We ran LDA on a neutral Se vacancy (site 5 of 5) in Zr2Sn2S3Se5 (P3m1) (36-atom cell, from the pure elements) (remark: doubtful: it includes the strain energy of another functional's geometry) and found that its formation energy is 3.0 eV. We ran HSE06 on neutral C at an interstitial site in orthorhombic TiCoAl₄ (No. 38) (36 atoms per supercell, pure elements as reference) (remark: doubtful: it includes the strain energy of another functional's geometry) and found that its formation energy is 1.2 eV. When Bi at the In position (site 3 of 3) in hexagonal Pt₃In₂ (No. 194) (1/16 substitution) is calculated with r²SCAN, the substitution energy E_sub is 1.4 eV. We ran PBEsol on monoclinic Fe₂Pt₂Ni₃ (No. 12) and found that its atomic volume is 12 A^3/atom. We ran r²SCAN on Zn at the Co position in monoclinic CoPd₃Ni₄ (No. 12) (1/4 substitution) and found that its density of states within about 0.4 eV of the Fermi energy is 0.988 states/eV per atom, its degree of spin polarisation around EF is -69.84 %, its net magnetic moment of the simulation cell (spin only) is 22.15 μB and its maximum site-projected spin moment is 2.199 μB. When monoclinic In₆GaB₃P₄As₆ (No. 5) is calculated with r²SCAN (remark: doubtful: the gap is so narrow that the bands may be inverted), the hole eff. mass (directional harmonic avg.) is 0.127 m_0. We ran HSE06 on Re at the In position in zinc blende InP (No. 216) (1/16 substitution) (remark: doubtful: it includes the strain energy of another functional's geometry) and found that its substitution energy E_sub is 2.3 eV. We ran vdW-DF on tetragonal Sr₂Mn₃As₂O₂(100) (No. 139) (film thickness 7.8 Å) (remark: doubtful: it includes the strain energy of another functional's geometry) and found that its E_surf is 1.0 J/m2. We ran PBEsol on trigonal Ga₂Al₂NP₃(112̄0) (No. 156) (film thickness 5.5 Å) and found that its E_surf is 0.7 J/m2. We ran LDA on tetragonal Ba₂MgCd (No. 123) (remark: doubtful: it includes the strain energy of another functional's geometry) and found that its ΔE_mix vs. Pmma BaMg and Pmma BaCd is 5.671 meV per atom. When monoclinic PtSeTe(010) (No. 11) (film thickness 3.9 Å) is calculated with r²SCAN, the work function Φ is 4.3 eV. We ran HSE06 on neutral H at an interstitial site in tetragonal Au₁₄ZnIn (No. 123) (32-site supercell) and found that its density of states within about 0.4 eV of the Fermi energy is 0.244 states/eV per atom. When orthorhombic NiB (No. 63) is calculated with r2SCAN+rVV10, the computed energy gap is 0.0 eV. As measured, NiB (Cmcm) has a band gap of 0 eV (metallic, no gap). We ran PBEsol on S at the Cl position in tetragonal Rb₂TiCl₄Br₂ (No. 139) (1/16 substitution) and found that its substitution energy E_sub is 2.6 eV. We ran r²SCAN on a neutral Pd-on-Y antisite in trigonal Y₃PdAl₅ (No. 157) (27 atoms per supercell, pure elements as reference) and found that its formation energy is 1.8 eV. When the (100) surface of Ru6Pt (C2/m) (4.4 Å film) is calculated with vdW-DF, the computed energy gap is 0.0 eV.